Calculated properties

Calculations on Bi2GaSnTe6 [C2/m] with r2SCAN+rVV10 yield a formation enthalpy of -0.25 eV per atom.

Calculations on HgInSe [R-3m] with r2SCAN+rVV10 yield a formation enthalpy of -0.36 eV per atom.

With r2SCAN+U, we obtain for MgVO2 [P4/mmm] a formation enthalpy of -2.57 eV per atom.

Calculations on ZrGe7 [Cmcm] with r2SCAN yield a formation enthalpy of -0.20 eV per atom.

Calculations on NiZnAsBr [P-3m1] with r2SCAN+rVV10 yield a formation enthalpy of -0.48 eV per atom.

Calculations on V9Cr3Ni4 [P42/mmc] with r2SCAN yield a formation enthalpy of -0.11 eV per atom.

Calculations on Cr8GaGe3C4 [P-6m2] with r2SCAN yield a formation enthalpy of -0.06 eV per atom.

With r2SCAN, we obtain for Cr8B [Pmmm] a formation enthalpy of -0.06 eV per atom.

Calculations on SrCeBiAuO6 [Pm] with r2SCAN yield a formation enthalpy of -2.12 eV per atom.

With r2SCAN+rVV10, we obtain for MgGeBi2 [P-3m1] a formation enthalpy of -0.05 eV per atom.

With r2SCAN, we obtain for Cu2HfO5 [C2/m] a formation enthalpy of -1.59 eV per atom.

Calculations on GeP2 (germanium diphosphide) [Pbam] with r2SCAN yield a formation enthalpy of -0.02 eV per atom.

With r2SCAN+rVV10, we obtain for Ag4CoS3 [Pc] a formation enthalpy of -0.20 eV per atom.

With r2SCAN+rVV10, we obtain for RuWO4 [Cmm2] a formation enthalpy of -1.81 eV per atom.

Calculations on Cd2BeTe3 [Cc] with r2SCAN+rVV10 yield a formation enthalpy of -0.48 eV per atom.

With r2SCAN, we obtain for CaNb6Ga [P4/nmm] a formation enthalpy of -0.10 eV per atom.

With r2SCAN, we obtain for Mn2ZnGa [I4/mmm] a formation enthalpy of -0.16 eV per atom.

With r2SCAN, we obtain for Ga2TiO5 [Cmcm] a formation enthalpy of -2.51 eV per atom.

With r2SCAN+rVV10, we obtain for Co2RuSb4 [C2/m] a formation enthalpy of -0.04 eV per atom.

With r2SCAN+rVV10, we obtain for Au2IrWSe6 [P1] a formation enthalpy of -0.21 eV per atom.

With r2SCAN+rVV10, we obtain for Cu2MnWTe5 [P3] a formation enthalpy of -0.14 eV per atom.

Calculations on CaSiO3 (calcium metasilicate) [Imma] with r2SCAN yield a formation enthalpy of -3.08 eV per atom. Experiment gives CaSiO3 (amorphous) a formation enthalpy of -382.65 kcal/mol, or -3.3187 eV/atom.

With r2SCAN, we obtain for ScSi2O6 [P-1] a formation enthalpy of -3.08 eV per atom.

Calculations on K4Al14Sb9 [R3] with r2SCAN yield a formation enthalpy of -0.21 eV per atom.

With r2SCAN+rVV10, we obtain for Cu5Te2F [P1] a formation enthalpy of -0.36 eV per atom.

Calculations on NiAl5Si2P8 [I-4m2] with PBEsol yield a formation enthalpy of -0.41 eV per atom.

With r2SCAN+U+rVV10, we obtain for CoSbF6 [P-3] a formation enthalpy of -2.40 eV per atom.

Calculations on Na2TcPb [P3m1] with r2SCAN yield a formation enthalpy of -0.14 eV per atom.

With r2SCAN, we obtain for SrRh2Se4 [P2/c] a formation enthalpy of -1.00 eV per atom.

Calculations on LiMnAs [P4/nmm] with r2SCAN yield a formation enthalpy of -0.71 eV per atom.

With HSE06, we obtain for Li2V(PO4)F2 [Pnma] a formation enthalpy of -2.78 eV per atom.

Calculations on Mg3Ru2In5 [P4/mmm] with r2SCAN yield a formation enthalpy of -0.04 eV per atom.